Simulation summary

reaction HCl* → Cl* + H* on Ni-terminated δ-Ni2Si(100) (axes b < a < c) precovered with 2.9 PF3 per nm², 1.05 nm² cell by optB88-vdW//rev-vdW-DF2 (remark: the same calculation in rev-vdW-DF2 missed its lab check on clean surfaces' barriers) -> activation barrier from the adsorbed reactant 0.12 eV, reverse activation barrier from the separately adsorbed products 1.11 eV